At the r2SCAN level, a neutral oxygen interstitial defect in Tl$_{2}$SeI$_{4}$ (space group I4/mmm) (vs. pure elements, 28 atoms/cell) shows an E$_{f}$ of -0.94 eV.
At the PBEsol level, BaCuBiSe$_{3}$ (space group P2$_{1}$/m) shows a lowest optical phonon frequency at Γ (imaginary shown as negative) of 34.41 cm-1.
According to LDA, the (100) V$_{2}$Pd surface (space group P4/nmm) (film thickness 4.4 Å) has a DOS within ~0.2 eV of E$_{F}$ of 0.988 states/eV per atom.
According to optB88-vdW, indium incorporated on the magnesium sublattice (next to 1 Ir and 8 Mg) in Mg$_{6}$Ir (space group Cmcm) (site fraction 1/36) has a DOS within ~0.4 eV of E$_{F}$ of 0.445 states/eV per atom.
At the HSE06 level, silver incorporated on the silicon sublattice (next to 3 Co and 6 Ti) in TiCoSi (space group P$\bar{6}$2m) (site fraction 1/9) shows a ΔE$_{sub}$ of 4.16 eV.
According to LDA, neutral nickel on the hafnium site in Hf$_{2}$PdNi$_{3}$Al$_{2}$ (space group P$\bar{4}$m2) (vs. pure elements, 32 atoms/cell) (remark: doubtful: it includes the strain energy of another functional's geometry) has an E$_{f}$ of 2.08 eV.
At the OFR2 level, a neutral vacant lanthanum site in SrLa$_{2}$Ag$_{2}$Al$_{7}$ (space group C2/m) (36-atom supercell) shows a DOS within ~0.4 eV of E$_{F}$ of 0.436 states/eV per atom.
According to PBEsol, Hf substituting for Zr in ZrTaC2 (space group R-3m) (1 in 8) has a DOS within ~0.4 eV of E$_{F}$ of 0.266 states/eV per atom.
At the HSE06 level, the (100) La$_{2}$Au$_{2}$Ga surface (space group P4/mbm) (film thickness 7.9 Å) shows a work function Φ of 3.12 eV.
According to r2SCAN, a neutral vacant gold site (site 4 of 5) in Sr$_{2}$Au$_{7}$Zn (space group P$\bar{4}$m2) (vs. pure elements, 30 atoms/cell) has an E$_{f}$ of 0.63 eV.
According to r2SCAN, Si substituting for As in InGa2AsSb2 (space group Imm2) (11.1% Si) has a lattice parameter a of 4.323 Å, a length of lattice vector b of 12.92 Å, a c of 6.139 Å, an avg. dopant–NN distance (4 neighbors) of 2.479 Å and a volume change per atom of -0.219 %.
At the r2SCAN level, chlorine incorporated on the selenium sublattice in CuGa$_{2}$AsSe$_{2}$ (space group I$\bar{4}$m2) (site fraction 1/10) shows a ΔE$_{sub}$ of 0.93 eV.
At the HSE06 level, the (11$\bar{2}$0) ZnSnSbBi surface (space group R3m) (film thickness 4.5 Å) shows a theoretical lowest direct bandgap of 1.212 eV.
According to r2SCAN, the (100) RuRh$_{2}$Pt surface (space group I4/mmm) (film thickness 7.6 Å) has a work function Φ of 5.22 eV.
At the HSE06 level, Na substituting for Mg in MgAuCuO4 (space group Imma) (1 in 4) shows a theoretical largest spacing between adjacent energy levels near the Fermi level of 1.810 eV and a theoretical highest occupied to lowest unoccupied eigenvalue gap of 0.000 eV.
According to HLE16, a 2D sheet of 16H polytype of CdI$_{2}$ (space group P6$_{3}$mc) (3 layers thick) has a conduction band minimum below the vacuum level of 4.79 eV.
According to r2SCAN+rVV10, the (110) BaYAgSe$_{3}$ surface (space group Cmcm) (film thickness 12.1 Å) has a specific surface energy of 0.78 J/m^2.
According to PET-OMat-S (machine-learned potential), La2Cu5Au (space group Amm2) has a transverse sound velocity v$_{t}$ of the polycrystalline aggregate of 1.625 km/s and a θ$_{D}$ from elastic constants of 201.9 K.
At the LDA level, the (110) surface of AuAl (space group P4/nmm) (10.0 Å film) shows a work function Φ of 4.76 eV.
According to r2SCAN, neutral phosphorus on the arsenic site in ordered TaAs$_{0.4}$P$_{0.6}$ (space group P$\bar{6}$m2) (30-atom supercell) has a DOS within ~0.4 eV of E$_{F}$ of 0.160 states/eV per atom.
At the PBEsol level, In2Al2BAs5 (space group Cm) shows an E$_{form}$ of -0.13 eV per atom.
According to PET-OMAD-S (machine-learned potential), SrAgAl$_{5}$Ga (space group P4mm) has a Hill shear modulus of 31.01 GPa, a Young's modulus (Voigt–Reuss–Hill average) of 79.93 GPa, a highest Γ-point phonon frequency of the simulation cell of 346.1 cm-1, a SrAgAl$_{6}$–SrAgGa$_{6}$ mixing energy (P4/mmm endmembers as reference) of -42.41 meV atom⁻¹, a polycrystalline Poisson's ratio ν (Hill average) of 0.289 and a polycrystalline P-wave velocity of 5.018 km/s.
According to r2SCAN+SOC, a neutral vacant platinum site in Ca$_{2}$PtAl$_{3}$ (space group P6$_{3}$/mmc) (36-atom supercell) has a DOS within ~0.4 eV of E$_{F}$ of 0.368 states/eV per atom.
According to HSE06, tin incorporated on the lead sublattice (next to 3 S and 3 Se) in ordered PbS$_{0.4}$Se$_{0.4}$Te$_{0.2}$ (space group Cm) (site fraction 1/15) has a ΔE$_{sub}$ of 0.46 eV.
At the TM level, Sr$_{2}$In$_{3}$ (space group Fdd2) shows a DOS within ~0.4 eV of E$_{F}$ of 0.562 states/eV per atom.
At the r2SCAN level, a neutral vacant carbon site in Sc$_{4}$CNO$_{2}$ (space group I4/mmm) (40-atom supercell) shows an avg. 1NN radial relaxation around the defect (+ outward, − inward) of 0.089 Å and a largest host-atom relaxation distance of 0.119 Å.
At the r2SCAN level, the (100) TiNb$_{2}$As surface (space group I$\bar{4}$) (film thickness 10.2 Å) shows a specific surface energy of 2.19 J/m^2.
According to r2SCAN, arsenic incorporated on the sulfur sublattice (site 1 of 3) in PtTa$_{2}$S$_{6}$ (space group C2/m) (site fraction 1/18) has a DOS within ~0.4 eV of E$_{F}$ of 0.134 states/eV per atom.
According to SG4, the (110) HgTl surface (space group Pm$\bar{3}$m) (film thickness 13.3 Å) (remark: doubtful) has a work function Φ of 3.60 eV.
At the PBEsol level, a (100)-cut slab of AuCu$_{2}$Zn (~8 Å thick, outermost Au replaced by Ag) (remark: doubtful) shows a DOS within ~0.2 eV of E$_{F}$ of 0.306 states/eV per atom.
At the r2SCAN+SOC level, the (0001) Ag$_{6}$Al surface (space group R$\bar{3}$) (film thickness 9.3 Å) shows a DOS within ~0.2 eV of E$_{F}$ of 0.298 states/eV per atom.
At the LDA level, Pb substituting for Cu in Cu3AsS4 (space group P-43m) (1 in 12) shows a DOS within ~0.4 eV of E$_{F}$ of 0.430 states/eV per atom.